GaN(0001), with three F for every four top Ga atoms, recoil ejection of F from the surface, kick along the outward normal to the F atom, which has 1 F-Ga bond to the surface and is outermost, 1.05 nm² cell at 0 K by HSE06 on r²SCAN geometries (remark: not checked against measurements) -> neutral F removal energy at frozen geometry 5.50 eV
amorphous Ga-Zn oxide (Ga:Zn = 1:2), 11 O atoms (those within 4 Å of the defect) at an O vacancy (charge 0; the missing O was bonded to 4 Zn; nearest metals Zn at 1.4 Å, Zn at 1.4 Å, Zn at 1.7 Å, Zn at 3.1 Å and Zn at 3.4 Å) by r2SCAN meta-GGA (remark: not checked against measurements; a learned potential made the glass) -> initial-state ⟨EB(defect) − EB(no defect)⟩ for the O 1s level of the same atoms -0.25 eV
product complex of the gas-phase abstraction SiH(N(CH3)2)3 + O → Si(N(CH3)2)3 + OH, triplet by ωB97M-V//ωB97X-D3(BJ) (remark: not checked against measurements) -> ΔH(298 K) relative to separated reactants -51.9 kJ mol⁻¹
clean rutile GeO₂(110) slab, ordered monolayer of the thiol C10H5F17S (R-SH → RS* + H*, R = 1H,1H,2H,2H-perfluorodecyl, H* on a surface anion) by rev-vdW-DF2 (remark: not checked against measurements; sensitive to the slab's thickness; a small difference, which magnifies errors) -> ΔE_rxn per additional molecule for a coverage change from 2.24 to 2.80 nm⁻² (exothermic if negative) -2.2 eV, ΔE_rxn per additional molecule for a coverage change from 2.80 to 3.74 nm⁻² (exothermic if negative) -0.9 eV
[Ru(C₆H₁₈N₄)(H₂O)₂]3+ (solvent: water), octahedral, doublet, ligand bound by 4 amine N; ligand, in any protonation state: triethylenetetramine by B3LYP-D4/C-PCM with 12 explicit outer waters -> average Ru–N(amine) bond length 2.102 Å, mean Ru–O(water) bond distance 2.075 Å, number of solute–H···OH₂ hydrogen bonds to the outer waters 8, total number of HBs accepted from the outer solvating waters 1
amorphous indium gallium zinc oxide with an atomic ratio of In:Ga:Zn = 2:1:2, O atom (bonded to 3 In and 1 Zn; 3.34 Å from the defect) at interstitial H (charge +1; as a hydroxyl; nearest metals Zn at 2.5 Å, In at 2.7 Å, Zn at 2.7 Å, In at 2.8 Å and In at 3.5 Å) by r2SCAN meta-GGA (remark: such values missed their lab check; a learned potential made the glass; includes a lasting rearrangement of the glass) -> C_Q (e²qQ/h) of ¹⁷O -2.27 MHz, ηQ 0.57
bare TiN(100), reacted GaCl3 (split into ClGa (on Ti) and 2 × Cl (on Ti)), coverage 0.86 per nm² by r²SCAN on r²SCAN+rVV10 geometries (remark: other products may be lower) -> adsorbate-modified work function 4.18 eV
Si3N4 (P31c), α-Si3N4-type structure, in tension along [0001], other stresses relaxed by r2SCAN meta-GGA -> transverse strain ε_[11̄00] under an applied tensile strain of 30% -6.3 %
the reaction Ru(Me-amd)2(CO)2* + H* → Ru(Me-amd)(CO)2* + HMe-amd* on Ru(0001) precovered with 10.1 H per nm², 1.59 nm² cell, HMe-amd: N,N'-dimethylacetamidine, Me-amd: N,N'-dimethylacetamidinate by rev-vdW-DF2 (remark: the search may have missed a lower arrangement of the layer; the barrier may be too low, as DFT didn't follow the whole path) -> Ru-N separation at the saddle point for the dissociating bond 3.50 Å, nitrogen-hydrogen distance in the activated complex (bond being formed) 1.41 Å, magnitude of the imaginary frequency at the transition state in the rigid-slab approximation 988 cm-1, net atomic Bader charges summed over the adsorbate in the transition state -0.67 e, zero-point energy contribution to the forward activation barrier -0.12 eV
the reaction SiF* → F* + Si* on Pt(111) by r²SCAN+rVV10//rev-vdW-DF2 (remark: the same calculation in rev-vdW-DF2 missed its lab check; the saddle has no imaginary mode on a rigid slab; the top lies below the separated reactants or products) -> activation energy from the adsorbed reactant 2.58 eV
2×1-reconstructed (100) face of silicon with one hydrogen atom chemisorbed on every dimer atom, band of the Si-H stretch of SiH bonded to three Si (the higher in wavenumber of 2 such; one mode per cell) at the reacting site after the step Si-H* + Hf(MeCp)2Me(OMe) → Si-Hf(MeCp)2(OMe)* + CH4, 1.2 nm² cell by DFT (PBEsol) (remark: not checked against measurements; the product may have lower forms) -> infrared intensity I⊥ (per cell, field perpendicular to the surface plane) 6.1 km/mol
monoclinic HfO₂(1̄11) fluorinated to 18.3 F atoms/nm², C atom (bonded to 3 H and C) of intact adsorbed AlMe2(OiPr), coverage 0.76 per nm² by r²SCAN ΔSCF on r²SCAN+rVV10 geometries (remark: its lab check passed, but had no case like this; the surface is metastable, as it has a lower form; a bond of the surface opens) -> C 1s core-level binding energy (CLBE, from the surface's pre-adsorption vacuum level, aligned to one measured peak) 291.93 eV
gas-phase reaction Li(guan) → Li + guan, guan: N,N'-diisopropyl-2-dimethylamidoguanidinato by a collision-limit estimate on CCSD(T)//PBE0-D3(BJ) (remark: not checked against measurements; the program warned about an electronic state) -> log10 of an upper bound on the high-pressure rate constant in s⁻¹ at 200 °C -23.3, log10 of an upper bound on the high-pressure rate constant in s⁻¹ at 300 °C -16.3, log10 of an upper bound on the high-pressure rate constant in s⁻¹ at 400 °C -11.4
amorphous indium gallium zinc oxide with an atomic ratio of In:Ga:Zn = 2:3:1, O atom (bonded to 1 In, 1 Ga and 1 Zn at 1.86 to 2.06 Å), defect-free, quenched sample 5 by r2SCAN meta-GGA (remark: such values missed their lab check; a learned potential made the glass) -> C_Q (e²qQ/h) of ¹⁷O 4.64 MHz, ηQ 0.47
short-circuited metal-insulator-metal stack (metal: Pt(111), insulator: wurtzite AlN(0001)), 8 cation planes thick, fcc Pt strained to fit the film, abrupt single-domain model, with 1/3 N removed and 1/3 O added for each outermost cation at its top interface, polarized away from the top interface by TASK on r²SCAN+rVV10 geometries (remark: the same calculation in HSE06 missed its lab check; an electrode reconstructed) -> conduction-band offset from the electrode Fermi level (P away from the interface) 4.30 eV, Schottky barrier for electrons ΦBn (P toward the contact) 4.43 eV, Schottky barrier for holes ΦBp (P away from the contact) 1.72 eV, hole barrier Φh at the interface with positive bound polarization charge 1.58 eV
rutile GeO₂ (P42/mnm) with Si/(Si+Ge) = 4.17% (1.5×10²¹ cm⁻³), periodic array of neutral dopants, at the undoped r2SCAN lattice, no spin-orbit coupling by r2SCAN meta-GGA (remark: not checked against measurements) -> energy shift of the top of the valence band on doping, with the cores of the host atoms lined up 0.028 eV, unfolded spectral weight of the valence band maximum 99 %, proportion of the VBM wavefunction residing on Si 0.0 %, CBM shift upon doping, with host-core alignment 0.030 eV, spectral weight PKm(k) of the conduction band edge state 99 %, percentage contribution of silicon to the conduction band minimum (CBM) 1.1 %
single Ti atom adsorbed on monolayer 1T-PtSe₂, including any reaction with the surface by r²SCAN+rVV10 (remark: this method missed its lab check; an atom lies within the surface; it reacts with the surface, and a lower structure may well be missing) -> energy released on adsorbing a free atom from vacuum (positive if exothermic) 5.61 eV
cubic Y2O3 (Ia-3), Si on Y's site, charge 0, spin 1/2, on the Y site with 6 O at a mean 2.28 Å, about C1 symmetry, nucleus: O with 4 Y at 2.21 to 2.31 Å, 2.31 Å from the atom with the most spin by HSE06 hybrid DFT (remark: this charge is never the stable one) -> spin-up minus spin-down p occupation in the atom's PAW sphere 0.007 electrons
CoSi₂ (No. 225), randomly distributed Cl_Co substitutional defects, 12.1 per 100 lattice sites, or 36% of the Co sites, atoms at rest, averaged over directions by PBEsol + Kubo-Greenwood (remark: the true value may be far higher, owing to localization; the lattice partly rebuilt itself on relaxing; a cell changed shape, which a film might not allow; not fully relaxed) -> ρ_res 430 μΩ-cm, specific residual resistivity of the defects ρ0/c 36 μΩ cm per % of sites
SiHCl₃ on Si-terminated tetragonal MoSi₂(112) in the presence of preadsorbed molybdenum (19.4 × 10¹⁴ atoms/cm²), 1.24 nm² cell by optB88-vdW//rev-vdW-DF2 (remark: the same calculation in rev-vdW-DF2 missed its lab check on clean surfaces; an adsorbed state may be short-lived; it may split as it lands; it binds differently on the clean surface) -> ΔE_ads relative to the clean surface (positive = weaker adsorption) -0.72 eV
amorphous indium gallium zinc oxide with an atomic ratio of In:Ga:Zn = 1:3:6, O atom (bonded to 1 In, 1 Ga and 1 Zn; 3.94 Å from the defect) at interstitial H (charge -1; as H on metal; nearest metals Zn at 1.7 Å, Zn at 1.9 Å, Zn at 2.0 Å, Zn at 3.1 Å and Zn at 3.4 Å) by LAK on r²SCAN geometries (remark: such values missed their lab check; a learned potential made the glass; usually not the lowest form at this charge; includes a lasting rearrangement of the glass) -> C_Q (e²qQ/h) of ¹⁷O 4.24 MHz
amorphous indium gallium zinc oxide with an atomic ratio of In:Ga:Zn = 4:1:1, In atom (neighbours O at 2.16, 2.22, 2.27, 2.32 and 2.49 Å; H at 1.78 Å; nearest metal Zn at 3.15 Å; 1.78 Å from the defect) at two interstitial H from a split H2 (charge 0; as one H on metal and a hydroxyl; the metals nearest to either H are In at 1.8 Å, In at 2.6 Å, In at 2.6 Å, In at 2.6 Å and In at 2.7 Å) by HSE06 on r²SCAN geometries (remark: such values missed their lab check, which had only other elements; a learned potential made the glass) -> indium-115 quadrupolar coupling C_Q -371 MHz, ηQ 0.35
MgZnO₂ (Pmc2₁) with 12.5% Ge substitution for Zn (2.6×10²¹ cm⁻³), ordered alloy, periodic array of neutral dopants, at the undoped r2SCAN lattice, site symmetry m, no spin-orbit coupling by HSE06 on r²SCAN geometries (remark: not checked against measurements; the host is distorted throughout the cell; another form is close in energy, and other methods may prefer it) -> conduction-band velocity normalised to the undoped value, after correction for supercell folding, at the energy to which one electron per dopant would fill the band 0.79, retained spectral weight (unfolded conduction band, at the level for 1 electron/dopant) 78 %, relative Ge weight in conduction-band states at the one-electron-per-dopant filling level 7.6 %, fraction of the conduction band on the replaced host atom prior to doping, at the filling level for one electron per dopant 3.9 %
adsorbed CH₃N(CH₃)CH₂CHCH₂ on Al-terminated Ni₂Al₃(101̄1) by rev-vdW-DF2 -> ΔZPVE on adsorption 0.05 eV, Bader charge on the adsorbate (net) -1.51 e, work function shift on adsorption at 1 adsorbate per 1.21 nm² -0.57 eV, top harmonic vibrational frequency of the adsorbed species 3035 cm-1
ordered Mg₀.₅Zn₀.₅O (No. 26), erbium substitutional on magnesium, an ordered alloy by r2SCAN meta-GGA -> net atomic charge of Er from Bader analysis, defect charge state +1 2.10 e
Ta₄N₃ (No. 139), one F atom captured by the N monovacancy, the lowest of the inequivalent N sites, F next to 5 Ta and 4 N by PBEsol on rescaled r²SCAN geometries (remark: not checked against measurements; includes the vacancy's move to another kind of site) -> Eb of interstitial F to the vacancy (no ZPE, Eb > 0 for attraction) 0.83 eV, Eb(F–vacancy) for interstitial F (positive = bound, incl. r²SCAN ZPE) 0.82 eV
low-cristobalite SiO₂ (101) facet terminated by single silanols at 4.9/nm², C atom (in C8H23N4Ta; bonded to 3 H and N; one of 7 alike) of the adsorbed product of the step O-Ta(NMe2)4* + H → O-Ta(NMe2)3(NMeCH2)* + H2 (earlier: Ta(NMe2)5 binds at O-H and loses NMe2 as HNMe2), coverage 0.61 per nm² by HSE06 ΔSCF on r²SCAN+rVV10 geometries (remark: not checked against measurements; the product may have lower forms) -> C 1s CLS relative to the C bound to 3 H and N in gas-phase PDMAT 0.32 eV
interstitial oxygen in amorphous indium gallium oxide (In:Ga = 1:1), at a site where it rests at charge 0 as a peroxide ion, with O bonded to Ga at 1.89 Å, In at 2.21 Å, and O bonded to In at 2.15 Å, Ga at 2.27 Å, In at 2.37 Å, Fermi level at the conduction band minimum, against ½O2 by HSE06 hybrid DFT (remark: a learned potential made the glass; not checked against measurements, and a related check on crystals missed; a single hole may be bound too weakly; one site in one model) -> defect formation energy, q = -1 0.25 eV
NH₃ on the Sc/Si-terminated ScSi(010) surface (c < a < b setting) by detailed balance with unit sticking on RPBE//rev-vdW-DF2 (remark: the same calculation in rev-vdW-DF2 missed its lab check on binding energies) -> common logarithm of the desorption rate coefficient k_des in s⁻¹ at 200 °C 8.6, common logarithm of the desorption rate coefficient k_des in s⁻¹ at 300 °C 9.6, common logarithm of the desorption rate coefficient k_des in s⁻¹ at 400 °C 10.3
NH₂/H-terminated AlN(101̄0) (one NH₂ per surface Al, one H per surface N), etch step *Al + *NH2 + HF(g) + NH3(g) → *Al-F + NH3(g) + NH3(g) (HF turning NH2 into NH3, with NH3 as the proton's relay), 0.93 nm² cell by r²SCAN+rVV10 -> ZPE correction to the coadsorption energy of both molecules before reaction 0.14 eV, ΔE_ZPE (separated reactants → separated products) 0.04 eV
bare amorphous Al2O3, S atom (bonded to H and C, and to Al of the surface) of intact adsorbed EtSH, coverage 0.90 per nm² by PBEsol ΔSCF on r²SCAN+rVV10 geometries (remark: its lab check passed, but had no case like this; one small patch, and a learned potential made the glass; at best metastable, as a reacted form is lower) -> S 2p3/2 core-level binding energy (CLBE, from the surface's pre-adsorption vacuum level, aligned to one measured peak) 170.30 eV
the gas-phase ligand exchange SiH3N(CH3)2 + Si(CH3)3(N(CH3)2) → SiH2(N(CH3)2)2 + SiH(CH3)3 by ωB97X-D3(BJ) -> S(products) − S(reactants) at 298 K and 1 bar -13.8 J/(mol K), ΔZPE_rxn 2.4 kJ mol⁻¹